Formula, Space group, Case, lab value, Theory, Remark, Result
Ca8AgAu3, "P422, no. 89", -, -, PET-MAD-S 1.6 (machine-learned potential), -, formation energy -0.50 eV/atom
ZrSn2S2Se4, P3m1, -1.2% uniaxial strain along [0001], -, DFT-LDA, -, "energy relative to the unstrained cell 0.542 meV/atom; uniaxial stress, positive in tension -0.443 GPa"
AgGaS2, Cc, -, "AgGaS2 (chalcopyrite, I-42d): density = 4.72 g/cm³ (X-ray)", DFT (r2SCAN), -, density 4.667 g/cm³; mean distance to the nearest neighbour 2.353 Å; lattice constant a 8.133 Å; lattice constant b 8.133 Å; β of the conventional cell 128.0 °; mean distance from the Ag site to its 2 nearest neighbours 2.553 Å
Ta2FeCoCu4, "Cmmm, no. 65", -, -, EAM (force field), -, lowest optical phonon at the zone centre (negative if imaginary) 68.69 cm⁻¹
Sc4IrAu, P4/mmm, on the lattice of Ti4IrAu, -, PBEsol+SOC, doubtful, density of states within about 0.2 eV of the Fermi level 1.879 states/eV per atom
SrNiSi, "P4/nmm, no. 129", "+1% biaxial strain in the (001) plane, other dimensions held", -, CHGNet 0.3.0 (machine-learned potential), doubtful: it relaxed to a cell whose proportions differ from the given one's by over 8%, lowest optical phonon at the zone centre (negative if imaginary) -108.3 cm⁻¹
La2NiGa, "R3m, no. 160", -, -, MACE-MPA-0 (machine-learned potential), doubtful: it relaxed to a cell whose proportions differ from the given one's by over 8%; without LO-TO splitting, highest zone-center phonon frequency 162 cm-1
Cs2KNa3H4F2, C2, -, -, DFT (r2SCAN), -, mean electron effective mass 0.65 m_e